Calculated properties

- SnMgSe2 (space group P4/nmm, tetragonal): hybrid DFT (HSE06) (remark: doubtful) energy at which optical absorption first reaches 10 per micrometre 1.038 eV, Im(ñ) at 589 nm 2.227
- InSn2AgTe4 (space group Imma, orthorhombic), ordering with Imma symmetry, 62% of pairs unlike: DFT (r2SCAN) volume per atom 29.7 Å³ per atom
- ordered Zn0.5Cd0.5Te (space group R3m, rhombohedral): DFT (r2SCAN) calculated density 5.648 g/cc, average distance from each atom to its closest neighbor 2.699 angstrom, a 4.471 angstrom, cell length c 22.06 angstrom, average distance from the Zn site to its 4 nearest neighbors 2.689 angstrom
- ZrAg2Cs2Se4 (space group C2, monoclinic): DFT-PBEsol energy difference ΔE with respect to the C222 arrangement having 100% dissimilar-atom pairs 126.4 meV atom⁻¹
- NiFeSe (space group P-3m1, trigonal): rev-vdW-DF2 volume per atom 15.5 Å³ per atom
- Cd2SeTe (space group P3m1): DFT-PBEsol volume per atom 30.9 Å³ per atom
- ordered GeSe0.75Te0.25 (space group R3m, rhombohedral): PET-MAD-S 1.6 (machine-learned potential) C11 36.47 GPa, C12 57.38 GPa, C13 4.38 GPa, C33 30.73 GPa, C44 12.53 GPa
- Cd3Pb3SeTe5 (space group Cm, monoclinic): MACE-MPA-0 (machine-learned potential) volume per atom 33.7 Å³ per atom